Calculated properties

Q: What does r2SCAN give for tetragonal LaRu₄Ge₆ (I4̄2m)?
A: The average vacancy-set energy is 2.21 eV.

Q: What does r2SCAN give for tetragonal Ni₄Ru₃ (I4/mmm)?
A: The average vacancy-set energy is 1.72 eV.

Q: What does r2SCAN give for Hf2PdAl3 (P63/mmc)?
A: The average vacancy-set energy is 2.21 eV.

Q: What does r2SCAN give for Co3Os (Fm-3m)?
A: The average vacancy-set energy is 1.43 eV.

Task: estimate the r2SCAN result for KCo2Si2 (I4/mmm).
Answer: average vacancy-set energy 1.65 eV

Task: estimate the r2SCAN result for orthorhombic Dy₃Ni₃Cu (Cmcm).
Answer: average vacancy-set energy 1.51 eV

Q: What does r2SCAN give for ErTi2Fe9 (R-3m)?
A: The average vacancy-set energy is 2.21 eV.

Q: What does r2SCAN give for tetragonal MnPt₂ (I4₁/amd)?
A: The average vacancy-set energy is 1.46 eV.